Relaxed structures from a DFT study of these cases:
- a 2-atom Re cluster on bare TaC(100)
- a single Re adatom on bare TaC(100)
- a 3-atom Re cluster on bare TaC(100)
- a 4-atom Re cluster on bare TaC(100)
- a 5-atom Re cluster on bare TaC(100)
- a 6-atom Re cluster on bare TaC(100)

They can include metastable forms and reference structures, such as a clean host or a free molecule. Learned potentials proposed many of the starting structures, and made any amorphous part.

A slab (C52Re3Ta52), relaxed in r2SCAN+rVV10 with the first 52 atoms held:
107
Lattice="11.3545 0 0 0 11.3545 0 0 0 25.2" pbc="T T F"
C 0 0 2
Ta 2.184 0.437 2
C 4.367 0.873 2
Ta 6.551 1.31 2
C 8.734 1.747 2
Ta 10.918 2.184 2
C 1.747 2.62 2
Ta 3.93 3.057 2
C 6.114 3.494 2
Ta 8.298 3.93 2
C 10.481 4.367 2
Ta 1.31 4.804 2
C 3.494 5.24 2
Ta 5.677 5.677 2
C 7.861 6.114 2
Ta 10.044 6.551 2
C 0.873 6.987 2
Ta 3.057 7.424 2
C 5.24 7.861 2
Ta 7.424 8.298 2
C 9.608 8.734 2
Ta 0.437 9.171 2
C 2.62 9.608 2
Ta 4.804 10.044 2
C 6.987 10.481 2
Ta 9.171 10.918 2
Ta 0 0 4.227
C 2.184 0.437 4.227
Ta 4.367 0.873 4.227
C 6.551 1.31 4.227
Ta 8.734 1.747 4.227
C 10.918 2.184 4.227
Ta 1.747 2.62 4.227
C 3.93 3.057 4.227
Ta 6.114 3.494 4.227
C 8.298 3.93 4.227
Ta 10.481 4.367 4.227
C 1.31 4.804 4.227
Ta 3.494 5.24 4.227
C 5.677 5.677 4.227
Ta 7.861 6.114 4.227
C 10.044 6.551 4.227
Ta 0.873 6.987 4.227
C 3.057 7.424 4.227
Ta 5.24 7.861 4.227
C 7.424 8.298 4.227
Ta 9.608 8.734 4.227
C 0.437 9.171 4.227
Ta 2.62 9.608 4.227
C 4.804 10.044 4.227
Ta 6.987 10.481 4.227
C 9.171 10.918 4.227
Ta 2.21 0.431 6.389
Ta 10.892 2.189 6.389
Ta 3.949 3.049 6.384
Ta 1.29 4.818 6.39
Ta 5.687 5.673 6.393
Ta 10.042 6.527 6.401
Ta 3.06 7.448 6.401
Ta 7.415 8.302 6.393
Ta 0.458 9.157 6.391
Ta 9.153 10.926 6.384
C 4.358 0.883 6.486
Ta 6.551 1.31 6.522
C 8.744 1.737 6.485
C 1.739 2.627 6.471
C 6.102 3.503 6.486
C 10.473 4.359 6.489
C 3.487 5.249 6.473
C 7.861 6.11 6.488
C 0.874 6.988 6.47
C 5.241 7.864 6.489
C 9.615 8.726 6.473
C 2.629 9.616 6.489
C 7 10.472 6.486
C 0.008 11.348 6.471
Ta 8.274 3.891 6.564
Ta 4.828 10.083 6.564
C 6.551 1.31 8.532
Ta 1.719 2.632 8.532
Ta 3.451 5.256 8.536
Ta 0.874 6.987 8.543
Ta 9.65 8.718 8.536
Ta 0.028 11.343 8.532
Ta 10.521 4.39 8.577
Ta 7.88 6.168 8.575
Ta 5.222 7.807 8.575
Ta 2.581 9.585 8.577
C 2.162 0.457 8.716
Ta 4.267 0.934 8.708
Ta 8.835 1.686 8.708
C 10.94 2.163 8.716
C 3.878 3.099 8.688
Ta 6.026 3.575 8.705
C 8.285 3.908 8.718
C 1.304 4.809 8.72
C 5.649 5.7 8.73
C 10.048 6.536 8.738
C 3.054 7.439 8.739
C 7.453 8.275 8.73
C 0.444 9.165 8.72
C 4.817 10.067 8.718
Ta 7.076 10.399 8.705
C 9.224 10.876 8.688
Re 6.551 1.31 10.427
Re 7.907 3.34 10.575
Re 5.195 10.635 10.575

A slab (C52Re3Ta52, net moment 1.2 μB), relaxed in r2SCAN+rVV10 with the first 52 atoms held:
107
Lattice="11.3545 0 0 0 11.3545 0 0 0 25.2" pbc="T T F"
C 0 0 2
Ta 2.184 0.437 2
C 4.367 0.873 2
Ta 6.551 1.31 2
C 8.734 1.747 2
Ta 10.918 2.184 2
C 1.747 2.62 2
Ta 3.93 3.057 2
C 6.114 3.494 2
Ta 8.298 3.93 2
C 10.481 4.367 2
Ta 1.31 4.804 2
C 3.494 5.24 2
Ta 5.677 5.677 2
C 7.861 6.114 2
Ta 10.044 6.551 2
C 0.873 6.987 2
Ta 3.057 7.424 2
C 5.24 7.861 2
Ta 7.424 8.298 2
C 9.608 8.734 2
Ta 0.437 9.171 2
C 2.62 9.608 2
Ta 4.804 10.044 2
C 6.987 10.481 2
Ta 9.171 10.918 2
Ta 0 0 4.227
C 2.184 0.437 4.227
Ta 4.367 0.873 4.227
C 6.551 1.31 4.227
Ta 8.734 1.747 4.227
C 10.918 2.184 4.227
Ta 1.747 2.62 4.227
C 3.93 3.057 4.227
Ta 6.114 3.494 4.227
C 8.298 3.93 4.227
Ta 10.481 4.367 4.227
C 1.31 4.804 4.227
Ta 3.494 5.24 4.227
C 5.677 5.677 4.227
Ta 7.861 6.114 4.227
C 10.044 6.551 4.227
Ta 0.873 6.987 4.227
C 3.057 7.424 4.227
Ta 5.24 7.861 4.227
C 7.424 8.298 4.227
Ta 9.608 8.734 4.227
C 0.437 9.171 4.227
Ta 2.62 9.608 4.227
C 4.804 10.044 4.227
Ta 6.987 10.481 4.227
C 9.171 10.918 4.227
Ta 2.189 0.441 6.39
Ta 10.909 2.186 6.393
Ta 8.292 3.903 6.397
Ta 1.333 4.808 6.406
Ta 5.667 5.668 6.397
Ta 10.06 6.543 6.383
Ta 3.068 7.425 6.405
Ta 7.409 8.315 6.393
Ta 0.446 9.166 6.392
Ta 9.149 10.934 6.395
C 11.351 -0.001 6.471
C 4.353 0.874 6.472
Ta 6.538 1.306 6.536
C 8.735 1.745 6.488
C 1.741 2.624 6.481
Ta 3.953 3.061 6.53
C 6.123 3.503 6.487
C 10.489 4.367 6.474
C 3.499 5.246 6.503
C 7.869 6.115 6.469
C 0.881 6.987 6.471
C 5.244 7.858 6.498
C 9.608 8.733 6.469
C 2.616 9.605 6.48
Ta 4.819 10.056 6.532
C 6.993 10.477 6.487
Ta 10.485 4.387 8.542
Ta 7.893 6.135 8.534
Ta 0.873 6.979 8.545
Ta 9.639 8.727 8.533
Ta -0.001 11.342 8.539
C 6.573 1.316 8.6
Ta 8.802 1.758 8.606
Ta 1.672 2.623 8.571
Ta 3.474 5.274 8.607
Ta 5.25 7.826 8.597
Ta 2.558 9.577 8.568
C 2.117 0.425 8.697
Ta 4.194 0.846 8.667
C 10.914 2.183 8.746
C 3.922 3.057 8.67
Ta 6.162 3.61 8.691
C 8.315 3.946 8.726
C 1.312 4.809 8.734
C 5.707 5.718 8.714
C 10.057 6.544 8.711
C 3.056 7.427 8.747
C 7.462 8.273 8.695
C 0.426 9.164 8.729
C 4.787 10.051 8.671
Ta 7.063 10.391 8.695
C 9.176 10.9 8.72
Re 6.255 1.256 10.501
Re 4.426 2.811 10.55
Re 5.156 10.476 10.553

A slab (C52Re3Ta52, net moment 2.7 μB), relaxed in r2SCAN+rVV10 with the first 52 atoms held:
107
Lattice="11.3545 0 0 0 11.3545 0 0 0 25.2" pbc="T T F"
C 0 0 2
Ta 2.184 0.437 2
C 4.367 0.873 2
Ta 6.551 1.31 2
C 8.734 1.747 2
Ta 10.918 2.184 2
C 1.747 2.62 2
Ta 3.93 3.057 2
C 6.114 3.494 2
Ta 8.298 3.93 2
C 10.481 4.367 2
Ta 1.31 4.804 2
C 3.494 5.24 2
Ta 5.677 5.677 2
C 7.861 6.114 2
Ta 10.044 6.551 2
C 0.873 6.987 2
Ta 3.057 7.424 2
C 5.24 7.861 2
Ta 7.424 8.298 2
C 9.608 8.734 2
Ta 0.437 9.171 2
C 2.62 9.608 2
Ta 4.804 10.044 2
C 6.987 10.481 2
Ta 9.171 10.918 2
Ta 0 0 4.227
C 2.184 0.437 4.227
Ta 4.367 0.873 4.227
C 6.551 1.31 4.227
Ta 8.734 1.747 4.227
C 10.918 2.184 4.227
Ta 1.747 2.62 4.227
C 3.93 3.057 4.227
Ta 6.114 3.494 4.227
C 8.298 3.93 4.227
Ta 10.481 4.367 4.227
C 1.31 4.804 4.227
Ta 3.494 5.24 4.227
C 5.677 5.677 4.227
Ta 7.861 6.114 4.227
C 10.044 6.551 4.227
Ta 0.873 6.987 4.227
C 3.057 7.424 4.227
Ta 5.24 7.861 4.227
C 7.424 8.298 4.227
Ta 9.608 8.734 4.227
C 0.437 9.171 4.227
Ta 2.62 9.608 4.227
C 4.804 10.044 4.227
Ta 6.987 10.481 4.227
C 9.171 10.918 4.227
Ta 2.155 0.457 6.398
Ta 6.564 1.31 6.395
Ta 3.899 3.074 6.399
Ta 8.322 3.913 6.405
Ta 5.666 5.677 6.384
Ta 10.069 6.537 6.406
Ta 3.042 7.399 6.407
Ta 7.423 8.312 6.386
Ta 0.436 9.168 6.391
Ta 4.802 10.037 6.387
Ta 9.18 10.944 6.41
C 11.351 -0.001 6.505
C 4.363 0.873 6.477
C 8.733 1.748 6.487
C 1.753 2.612 6.461
C 6.111 3.495 6.476
C 10.476 4.373 6.492
C 3.494 5.24 6.507
C 7.862 6.117 6.469
C 0.873 6.989 6.487
C 5.237 7.86 6.474
C 9.606 8.738 6.474
C 2.619 9.606 6.479
C 6.988 10.484 6.472
Ta 10.928 2.204 6.557
Ta 1.297 4.783 6.56
Ta 4.4 0.856 8.537
Ta 6.113 3.497 8.54
Ta 7.833 6.131 8.533
Ta 5.239 7.877 8.542
Ta 9.583 8.726 8.542
Ta 2.639 9.613 8.545
Ta 6.985 10.469 8.542
Ta 8.672 1.72 8.615
C 10.901 2.173 8.65
C 1.315 4.82 8.65
Ta 3.546 5.281 8.629
Ta 0.876 7.054 8.609
Ta 11.337 11.283 8.627
C 2.2 0.41 8.699
C 6.54 1.312 8.735
Ta 1.845 2.55 8.725
C 3.957 3.045 8.697
C 8.264 3.952 8.714
Ta 10.395 4.43 8.694
C 5.673 5.68 8.728
C 10.014 6.579 8.717
C 3.063 7.433 8.724
C 7.419 8.305 8.714
C 0.431 9.178 8.745
C 4.801 10.04 8.716
C 9.156 10.915 8.724
Re 10.975 2.426 10.566
Re 1.119 4.651 10.567
Re 1.834 2.552 11.32

A slab (C52Re3Ta52, net moment 1.7 μB), relaxed in r2SCAN+rVV10 with the first 52 atoms held:
107
Lattice="11.3545 0 0 0 11.3545 0 0 0 25.2" pbc="T T F"
C 0 0 2
Ta 2.184 0.437 2
C 4.367 0.873 2
Ta 6.551 1.31 2
C 8.734 1.747 2
Ta 10.918 2.184 2
C 1.747 2.62 2
Ta 3.93 3.057 2
C 6.114 3.494 2
Ta 8.298 3.93 2
C 10.481 4.367 2
Ta 1.31 4.804 2
C 3.494 5.24 2
Ta 5.677 5.677 2
C 7.861 6.114 2
Ta 10.044 6.551 2
C 0.873 6.987 2
Ta 3.057 7.424 2
C 5.24 7.861 2
Ta 7.424 8.298 2
C 9.608 8.734 2
Ta 0.437 9.171 2
C 2.62 9.608 2
Ta 4.804 10.044 2
C 6.987 10.481 2
Ta 9.171 10.918 2
Ta 0 0 4.227
C 2.184 0.437 4.227
Ta 4.367 0.873 4.227
C 6.551 1.31 4.227
Ta 8.734 1.747 4.227
C 10.918 2.184 4.227
Ta 1.747 2.62 4.227
C 3.93 3.057 4.227
Ta 6.114 3.494 4.227
C 8.298 3.93 4.227
Ta 10.481 4.367 4.227
C 1.31 4.804 4.227
Ta 3.494 5.24 4.227
C 5.677 5.677 4.227
Ta 7.861 6.114 4.227
C 10.044 6.551 4.227
Ta 0.873 6.987 4.227
C 3.057 7.424 4.227
Ta 5.24 7.861 4.227
C 7.424 8.298 4.227
Ta 9.608 8.734 4.227
C 0.437 9.171 4.227
Ta 2.62 9.608 4.227
C 4.804 10.044 4.227
Ta 6.987 10.481 4.227
C 9.171 10.918 4.227
Ta 2.187 0.409 6.402
Ta 6.548 1.337 6.404
Ta 10.917 2.169 6.382
Ta 3.952 3.041 6.394
Ta 1.302 4.803 6.378
Ta 5.691 5.67 6.38
Ta 3.042 7.43 6.381
Ta 7.434 8.3 6.378
Ta 4.783 10.06 6.394
Ta 9.171 10.932 6.383
C 4.367 0.873 6.469
C 8.736 1.764 6.488
C 1.758 2.602 6.472
C 6.13 3.51 6.487
Ta 8.332 3.98 6.495
C 10.499 4.363 6.47
C 3.505 5.234 6.468
C 7.86 6.134 6.469
Ta 10.044 6.55 6.549
C 0.873 6.968 6.469
C 5.229 7.868 6.468
C 9.591 8.738 6.469
Ta 0.401 9.12 6.489
C 2.604 9.592 6.486
C 6.976 10.499 6.473
C 11.353 11.337 6.487
Ta 4.367 0.873 8.544
Ta 1.804 2.578 8.537
Ta 3.537 5.206 8.53
Ta 5.195 7.896 8.53
Ta 6.932 10.523 8.537
Ta 0.009 0.002 8.56
Ta 8.725 1.742 8.561
Ta 6.116 3.49 8.563
Ta 10.617 4.218 8.613
Ta 7.69 6.2 8.612
Ta 1.042 6.908 8.612
Ta 9.479 8.883 8.613
Ta 2.616 9.611 8.562
C 2.182 0.407 8.732
C 6.552 1.34 8.734
C 10.953 2.132 8.72
C 3.947 3.05 8.724
C 1.359 4.755 8.703
C 5.643 5.697 8.715
C 3.09 7.405 8.718
C 7.376 8.348 8.703
C 4.787 10.053 8.723
C 9.138 10.968 8.723
C 8.338 4 8.837
C 10.041 6.544 8.77
C 0.395 9.1 8.838
Re 9.344 5.498 10.483
Re 10.713 7.559 10.494
Re 10.014 6.537 12.562

A slab (C52Re3Ta52), relaxed in RPBE with the first 52 atoms held:
107
Lattice="11.3545 0 0 0 11.3545 0 0 0 25.2" pbc="T T F"
C 0 0 2
Ta 2.184 0.437 2
C 4.367 0.873 2
Ta 6.551 1.31 2
C 8.734 1.747 2
Ta 10.918 2.184 2
C 1.747 2.62 2
Ta 3.93 3.057 2
C 6.114 3.494 2
Ta 8.298 3.93 2
C 10.481 4.367 2
Ta 1.31 4.804 2
C 3.494 5.24 2
Ta 5.677 5.677 2
C 7.861 6.114 2
Ta 10.044 6.551 2
C 0.873 6.987 2
Ta 3.057 7.424 2
C 5.24 7.861 2
Ta 7.424 8.298 2
C 9.608 8.734 2
Ta 0.437 9.171 2
C 2.62 9.608 2
Ta 4.804 10.044 2
C 6.987 10.481 2
Ta 9.171 10.918 2
Ta 0 0 4.227
C 2.184 0.437 4.227
Ta 4.367 0.873 4.227
C 6.551 1.31 4.227
Ta 8.734 1.747 4.227
C 10.918 2.184 4.227
Ta 1.747 2.62 4.227
C 3.93 3.057 4.227
Ta 6.114 3.494 4.227
C 8.298 3.93 4.227
Ta 10.481 4.367 4.227
C 1.31 4.804 4.227
Ta 3.494 5.24 4.227
C 5.677 5.677 4.227
Ta 7.861 6.114 4.227
C 10.044 6.551 4.227
Ta 0.873 6.987 4.227
C 3.057 7.424 4.227
Ta 5.24 7.861 4.227
C 7.424 8.298 4.227
Ta 9.608 8.734 4.227
C 0.437 9.171 4.227
Ta 2.62 9.608 4.227
C 4.804 10.044 4.227
Ta 6.987 10.481 4.227
C 9.171 10.918 4.227
Ta 2.208 0.43 6.421
Ta 10.893 2.19 6.421
Ta 3.948 3.05 6.414
Ta 1.292 4.817 6.424
Ta 5.686 5.674 6.427
Ta 10.042 6.529 6.434
Ta 3.059 7.446 6.434
Ta 7.415 8.301 6.427
Ta 0.454 9.158 6.424
Ta 9.153 10.924 6.414
C 4.359 0.885 6.518
C 8.742 1.736 6.518
C 1.739 2.625 6.497
C 6.104 3.503 6.518
C 10.474 4.362 6.517
C 3.487 5.249 6.5
C 7.861 6.108 6.516
C 0.873 6.987 6.497
C 5.24 7.867 6.516
C 9.614 8.726 6.5
C 2.627 9.613 6.517
C 6.997 10.471 6.518
C 0.007 11.35 6.497
Ta 6.55 1.31 6.557
Ta 8.277 3.892 6.599
Ta 4.824 10.082 6.599
C 6.551 1.31 8.602
Ta 1.72 2.632 8.584
Ta 10.523 4.389 8.634
Ta 3.454 5.258 8.59
Ta 7.878 6.165 8.63
Ta 0.873 6.987 8.6
Ta 5.222 7.809 8.63
Ta 9.647 8.717 8.59
Ta 2.578 9.586 8.633
Ta 0.026 11.342 8.584
C 2.16 0.456 8.784
Ta 4.269 0.931 8.767
Ta 8.832 1.689 8.767
C 10.941 2.164 8.784
C 3.879 3.098 8.754
Ta 6.03 3.573 8.764
C 8.288 3.91 8.788
C 1.306 4.81 8.79
C 5.65 5.7 8.798
C 10.048 6.537 8.809
C 3.053 7.438 8.809
C 7.451 8.275 8.799
C 0.44 9.165 8.79
C 4.813 10.064 8.787
Ta 7.071 10.402 8.764
C 9.222 10.877 8.754
Re 6.551 1.31 10.521
Re 7.921 3.359 10.673
Re 5.179 10.615 10.673

A slab (C52Re3Ta52), relaxed in PBEsol with the first 52 atoms held:
107
Lattice="11.3545 0 0 0 11.3545 0 0 0 25.2" pbc="T T F"
C 0 0 2
Ta 2.184 0.437 2
C 4.367 0.873 2
Ta 6.551 1.31 2
C 8.734 1.747 2
Ta 10.918 2.184 2
C 1.747 2.62 2
Ta 3.93 3.057 2
C 6.114 3.494 2
Ta 8.298 3.93 2
C 10.481 4.367 2
Ta 1.31 4.804 2
C 3.494 5.24 2
Ta 5.677 5.677 2
C 7.861 6.114 2
Ta 10.044 6.551 2
C 0.873 6.987 2
Ta 3.057 7.424 2
C 5.24 7.861 2
Ta 7.424 8.298 2
C 9.608 8.734 2
Ta 0.437 9.171 2
C 2.62 9.608 2
Ta 4.804 10.044 2
C 6.987 10.481 2
Ta 9.171 10.918 2
Ta 0 0 4.227
C 2.184 0.437 4.227
Ta 4.367 0.873 4.227
C 6.551 1.31 4.227
Ta 8.734 1.747 4.227
C 10.918 2.184 4.227
Ta 1.747 2.62 4.227
C 3.93 3.057 4.227
Ta 6.114 3.494 4.227
C 8.298 3.93 4.227
Ta 10.481 4.367 4.227
C 1.31 4.804 4.227
Ta 3.494 5.24 4.227
C 5.677 5.677 4.227
Ta 7.861 6.114 4.227
C 10.044 6.551 4.227
Ta 0.873 6.987 4.227
C 3.057 7.424 4.227
Ta 5.24 7.861 4.227
C 7.424 8.298 4.227
Ta 9.608 8.734 4.227
C 0.437 9.171 4.227
Ta 2.62 9.608 4.227
C 4.804 10.044 4.227
Ta 6.987 10.481 4.227
C 9.171 10.918 4.227
Ta 2.207 0.431 6.384
Ta 10.894 2.189 6.384
Ta 3.944 3.055 6.378
Ta 1.292 4.816 6.384
Ta 5.684 5.676 6.387
Ta 10.042 6.529 6.394
Ta 3.058 7.446 6.394
Ta 7.416 8.298 6.387
Ta 0.455 9.158 6.384
Ta 9.156 10.92 6.378
C 4.357 0.888 6.471
Ta 6.55 1.31 6.489
C 8.743 1.733 6.471
C 1.738 2.625 6.454
C 6.103 3.504 6.471
Ta 8.278 3.891 6.53
C 10.476 4.362 6.472
C 3.486 5.251 6.457
C 7.861 6.107 6.471
C 0.873 6.987 6.454
C 5.24 7.868 6.471
C 9.614 8.724 6.457
C 2.625 9.613 6.472
Ta 4.822 10.084 6.53
C 6.998 10.47 6.471
C 0.007 11.35 6.454
C 6.55 1.31 8.508
Ta 1.72 2.632 8.51
Ta 3.454 5.258 8.515
Ta 0.873 6.987 8.522
Ta 9.647 8.717 8.515
Ta 0.026 11.342 8.51
Ta 10.52 4.386 8.553
Ta 7.876 6.162 8.551
Ta 5.225 7.813 8.55
Ta 2.581 9.589 8.553
C 2.16 0.456 8.696
Ta 4.266 0.936 8.666
Ta 8.835 1.684 8.667
C 10.94 2.164 8.696
C 3.878 3.099 8.671
Ta 6.024 3.575 8.663
C 8.286 3.907 8.693
C 1.304 4.81 8.698
C 5.649 5.702 8.708
C 10.047 6.534 8.716
C 3.054 7.441 8.716
C 7.452 8.273 8.708
C 0.442 9.164 8.698
C 4.814 10.068 8.693
Ta 7.077 10.4 8.664
C 9.222 10.875 8.671
Re 6.55 1.31 10.393
Re 7.909 3.341 10.538
Re 5.192 10.634 10.538

A slab (C52Re3Ta52, net moment 1.9 μB), relaxed in RPBE with the first 52 atoms held:
107
Lattice="11.3545 0 0 0 11.3545 0 0 0 25.2" pbc="T T F"
C 0 0 2
Ta 2.184 0.437 2
C 4.367 0.873 2
Ta 6.551 1.31 2
C 8.734 1.747 2
Ta 10.918 2.184 2
C 1.747 2.62 2
Ta 3.93 3.057 2
C 6.114 3.494 2
Ta 8.298 3.93 2
C 10.481 4.367 2
Ta 1.31 4.804 2
C 3.494 5.24 2
Ta 5.677 5.677 2
C 7.861 6.114 2
Ta 10.044 6.551 2
C 0.873 6.987 2
Ta 3.057 7.424 2
C 5.24 7.861 2
Ta 7.424 8.298 2
C 9.608 8.734 2
Ta 0.437 9.171 2
C 2.62 9.608 2
Ta 4.804 10.044 2
C 6.987 10.481 2
Ta 9.171 10.918 2
Ta 0 0 4.227
C 2.184 0.437 4.227
Ta 4.367 0.873 4.227
C 6.551 1.31 4.227
Ta 8.734 1.747 4.227
C 10.918 2.184 4.227
Ta 1.747 2.62 4.227
C 3.93 3.057 4.227
Ta 6.114 3.494 4.227
C 8.298 3.93 4.227
Ta 10.481 4.367 4.227
C 1.31 4.804 4.227
Ta 3.494 5.24 4.227
C 5.677 5.677 4.227
Ta 7.861 6.114 4.227
C 10.044 6.551 4.227
Ta 0.873 6.987 4.227
C 3.057 7.424 4.227
Ta 5.24 7.861 4.227
C 7.424 8.298 4.227
Ta 9.608 8.734 4.227
C 0.437 9.171 4.227
Ta 2.62 9.608 4.227
C 4.804 10.044 4.227
Ta 6.987 10.481 4.227
C 9.171 10.918 4.227
Ta 2.185 0.412 6.437
Ta 6.549 1.335 6.437
Ta 10.918 2.173 6.418
Ta 3.947 3.043 6.427
Ta 1.3 4.803 6.414
Ta 5.691 5.672 6.416
Ta 3.043 7.429 6.416
Ta 7.434 8.299 6.414
Ta 4.787 10.058 6.427
Ta 9.171 10.928 6.418
C 4.367 0.873 6.497
C 8.736 1.762 6.513
C 1.756 2.604 6.5
C 6.127 3.508 6.513
Ta 8.328 3.975 6.527
C 10.495 4.364 6.499
C 3.503 5.234 6.495
C 7.861 6.131 6.498
C 0.874 6.97 6.498
C 5.231 7.867 6.495
C 9.594 8.737 6.499
Ta 0.407 9.126 6.527
C 2.607 9.594 6.513
C 6.978 10.498 6.5
C 11.352 11.339 6.513
Ta 10.044 6.551 6.584
Ta 4.367 0.873 8.601
Ta 8.727 1.748 8.616
Ta 1.797 2.58 8.593
Ta 6.118 3.493 8.62
Ta 3.533 5.209 8.584
Ta 5.202 7.892 8.584
Ta 2.617 9.608 8.62
Ta 6.937 10.521 8.593
Ta 0.007 11.353 8.616
Ta 10.599 4.232 8.669
Ta 7.707 6.186 8.668
Ta 1.027 6.916 8.668
Ta 9.49 8.869 8.669
C 2.183 0.409 8.803
C 6.551 1.338 8.803
C 10.949 2.136 8.788
C 3.947 3.05 8.794
C 1.355 4.758 8.77
C 5.646 5.696 8.784
C 3.088 7.405 8.784
C 7.379 8.343 8.77
C 4.788 10.051 8.794
C 9.14 10.965 8.788
C 8.337 3.998 8.936
C 10.044 6.551 8.859
C 0.397 9.103 8.936
Re 9.36 5.521 10.62
Re 10.729 7.581 10.62
Re 10.044 6.55 12.701

A slab (C52Re3Ta52, net moment 1.9 μB), relaxed in PBEsol with the first 52 atoms held:
107
Lattice="11.3545 0 0 0 11.3545 0 0 0 25.2" pbc="T T F"
C 0 0 2
Ta 2.184 0.437 2
C 4.367 0.873 2
Ta 6.551 1.31 2
C 8.734 1.747 2
Ta 10.918 2.184 2
C 1.747 2.62 2
Ta 3.93 3.057 2
C 6.114 3.494 2
Ta 8.298 3.93 2
C 10.481 4.367 2
Ta 1.31 4.804 2
C 3.494 5.24 2
Ta 5.677 5.677 2
C 7.861 6.114 2
Ta 10.044 6.551 2
C 0.873 6.987 2
Ta 3.057 7.424 2
C 5.24 7.861 2
Ta 7.424 8.298 2
C 9.608 8.734 2
Ta 0.437 9.171 2
C 2.62 9.608 2
Ta 4.804 10.044 2
C 6.987 10.481 2
Ta 9.171 10.918 2
Ta 0 0 4.227
C 2.184 0.437 4.227
Ta 4.367 0.873 4.227
C 6.551 1.31 4.227
Ta 8.734 1.747 4.227
C 10.918 2.184 4.227
Ta 1.747 2.62 4.227
C 3.93 3.057 4.227
Ta 6.114 3.494 4.227
C 8.298 3.93 4.227
Ta 10.481 4.367 4.227
C 1.31 4.804 4.227
Ta 3.494 5.24 4.227
C 5.677 5.677 4.227
Ta 7.861 6.114 4.227
C 10.044 6.551 4.227
Ta 0.873 6.987 4.227
C 3.057 7.424 4.227
Ta 5.24 7.861 4.227
C 7.424 8.298 4.227
Ta 9.608 8.734 4.227
C 0.437 9.171 4.227
Ta 2.62 9.608 4.227
C 4.804 10.044 4.227
Ta 6.987 10.481 4.227
C 9.171 10.918 4.227
Ta 2.186 0.409 6.396
Ta 6.548 1.337 6.397
Ta 10.918 2.166 6.375
Ta 3.952 3.042 6.386
Ta 1.307 4.798 6.369
C 3.506 5.233 6.45
Ta 5.688 5.671 6.374
Ta 3.046 7.43 6.374
C 5.228 7.868 6.45
Ta 7.427 8.304 6.369
Ta 4.782 10.059 6.386
Ta 9.17 10.936 6.375
C 4.367 0.873 6.455
C 8.736 1.765 6.471
C 1.759 2.6 6.455
C 6.13 3.509 6.471
Ta 8.33 3.978 6.484
C 10.5 4.361 6.451
C 7.857 6.134 6.45
Ta 10.044 6.55 6.515
C 0.876 6.967 6.45
C 9.589 8.74 6.451
Ta 0.404 9.123 6.483
C 2.604 9.592 6.47
C 6.975 10.502 6.455
C 11.353 11.336 6.47
Ta 0.006 0 8.539
Ta 4.367 0.873 8.523
Ta 8.729 1.746 8.539
Ta 1.803 2.575 8.514
Ta 6.114 3.496 8.542
Ta 3.536 5.207 8.508
Ta 5.197 7.895 8.508
Ta 2.619 9.605 8.541
Ta 6.932 10.526 8.515
Ta 10.621 4.218 8.578
Ta 7.689 6.203 8.577
Ta 1.044 6.9 8.577
Ta 9.469 8.883 8.578
C 2.182 0.403 8.71
C 6.553 1.344 8.711
C 10.954 2.129 8.696
C 3.95 3.049 8.702
C 1.361 4.752 8.684
C 5.642 5.698 8.692
C 3.091 7.403 8.693
C 7.373 8.35 8.684
C 4.785 10.053 8.701
C 9.136 10.972 8.697
C 8.35 4.018 8.832
C 10.044 6.549 8.758
C 0.385 9.084 8.831
Re 9.35 5.505 10.445
Re 10.733 7.589 10.447
Re 10.027 6.557 12.477
